Formula; Symmetry; Case; Method; Remark; Result; observed
rhombohedral ZrTe₂; R3̄m, no. 166; -; r2SCAN+rVV10; -; "D(E) averaged from about 0.2 eV below to about 0.2 eV above EF 0.217 states/eV per atom; average Fermi velocity 4.350 10⁵ m/s"; -
Fr2LuAgBr6; Fm-3m; -1.5% uniaxial strain along [110]; r2SCAN+D3(BJ)-ATM; -; static relative permittivity 8; -
1T-SnSe₂; P3̄m1, no. 164; +2% uniaxial strain along [0001]; HSE06+D3(BJ); -; calculated Eg (direct) 1.868 eV; unstrained SnSe2 (CdI2 type, P-3m1): smallest direct gap = 1.62 eV (single crystal, 300 K, forbidden direct transitions, optical absorption edge)
SrCO3; R3m; -1% uniaxial strain along [1-100]; DFT (PBEsol); -; "lowest Γ-point phonon frequency excluding acoustic modes (imaginary reported as negative) 122.4 cm^-1; mean electronic dielectric constant ε∞ 2.903; isotropically averaged refractive index n(λ → ∞) 1.704"; unstrained SrCO3 (Pnma): refractive index = 1.61 (at 589 nm)
NaCaP; F-43m; -; PET-OMat-S (machine-learned potential); without LO-TO splitting; highest Γ-point phonon frequency 224 cm^-1; -
Ag4I3Cl; Pm-3m; -; DFT (PBEsol); -; heat of formation -0.3 eV atom⁻¹; -
rhombohedral Ba₄SrTe₅; R3̄m, no. 166; +3.6% uniaxial strain along [0001], other dimensions held; hybrid DFT (HSE06); -; calculated energy gap 2.4 eV; -
tetragonal NbRh; P4/mmm, no. 123; +3.6% shear strain between [100] and [001]; DFT-LDA; -; "D(E) averaged from about 0.2 eV below to about 0.2 eV above EF 0.833 states/eV per atom; average Fermi velocity 5.969 10⁵ m/s"; -